Simulation summary

| formula | space group | case | method | calculated band gap [eV] |
|---|---|---|---|---|
| rhombohedral Te2As2S | R-3m, rhombohedral | - | HSE12s | 0.98 |
| monoclinic CaBa5O6 | C2/m, monoclinic | - | HSE06 | 3.45 |
| orthorhombic AlGaBAs3 | Imm2, orthorhombic | (010)-oriented surface, film thickness 11.3 Å | HSE06 | 0.70 |
| orthorhombic Zn3MgSTe3 | Amm2, orthorhombic | - | TASK | 1.78 |
| orthorhombic InKS2 | Pna2_1, orthorhombic | - | HSEsol | 3.02 |
| Al3GaPAs3 | Cm | - | r²SCAN0 | 2.83 |
| LaYNi4Sn2 | P-6m2 | - | HSE06 | 0.00 |
| orthorhombic Al2Ga2As3Sb | Cmm2, orthorhombic | - | M05-2X | 3.15 |
| Ba2TiS3Se | Immm | (010) surface, 7.3 Å film | HSE06 | 0.78 |
| rhombohedral SnZrHfS6 | R3, rhombohedral | free-standing 2D crystal, N = 2 layers | HSE06+D3 | 1.61 |
| tetragonal Ru4Y5Ca | P4/mmm, tetragonal | (110)-oriented surface, film thickness 9.6 Å | PBEsol | 0.00 |
| orthorhombic Cu5IrZr6 | Cmmm, orthorhombic | - | r²SCAN+SOC | 0.00 |
| tetragonal Ir5Cr | P4/mmm, tetragonal | (110)-oriented surface, film thickness 5.7 Å | r²SCAN | 0.00 |
| Y4Ag2ZnAl | R-3m | (10-10) surface, 4.4 Å film | PBEsol | 0.00 |
| rhombohedral Zn2Pt3Ti2 | R-3m, rhombohedral | (10-11)-oriented surface, film thickness 11.2 Å | HSE06 | 0.00 |
| hexagonal Al2In3Ti3 | P-62m, hexagonal | (10-10)-oriented surface, film thickness 6.4 Å | HSE12s | 0.00 |